DFT results

tetragonal Zn2GeTe4 (space group I-42m, No. 121)
functional: r2SCAN+rVV10
cell volume per atom: 30 A^3/atom

orthorhombic Y2GaGe2(011) surface (space group Immm, No. 71)
functional: r2SCAN meta-GGA
workfunction: 3.9 eV

tetragonal MgCdSi2P4 (space group I-4, No. 82)
functional: r2SCAN meta-GGA
compression modulus: 81 GPa

InTi7N8 (space group Fm-3m), neutral N vacancy, N-rich
functional: r2SCAN meta-GGA
formation energy E_f: 2.1 eV

orthorhombic NbNiAs(112) surface (space group Pnma, No. 62), spin polarization neglected
functional: r2SCAN meta-GGA
workfunction: 4.5 eV

Ni3RhSi4 (space group P21/m)
functional: r2SCAN meta-GGA
total magnetic moment per atom: 0.0 μ_B/atom

tetragonal TmNb2Al4(103) surface (space group I4/mmm, No. 139)
functional: r2SCAN+rVV10
surface energy per unit area: 2.2 J m-2

sillenite Bi12GeO20
functional: r2SCAN, of the electrons alone, at long wavelengths
index of refraction (n): 2.381
n_max − n_min: 0.000
lab value: refractive index = 2.55

orthorhombic TaIrSi(012) surface (space group Pnma, No. 62)
functional: r2SCAN+rVV10
surface energy per unit area: 3.0 J m-2

Mg2Ni2Ta2O9 (space group P-3c1)
functional: r2SCAN+U
E_f: -2.7 eV atom⁻¹

trigonal ThZrRe4 (space group P-3m1, No. 164), spin polarization neglected
functional: r2SCAN meta-GGA
compression modulus: 231 GPa

pyrochlore La2Hf2O7 (space group Fd-3m, No. 227)
functional: a fit to the RPA's screening (on r2SCAN's bands)
range-separation parameter of the model dielectric function: 1.42 Å⁻¹

tetragonal Sc12ZrAl3(114) surface (space group P4/mmm, No. 123)
functional: RPBE
remark: on (114), with the saddle 2.82 eV below the gas
RPBE activation energy for N2 dissociation from the gas phase: 0.00 eV

Hf4C3 (space group C2/c), (001) surface
functional: r2SCAN meta-GGA
surface energy per unit area: 2.0 J m-2

LaNbN2 (space group R-3m)
functional: r2SCAN meta-GGA
compression modulus: 212 GPa

cubic MnPtBe2 (space group Fm-3m, No. 225), neutral Mn vacancy
functional: r2SCAN meta-GGA
net magnetic moment of the vacancy supercell relative to the pristine supercell: -4.36 μB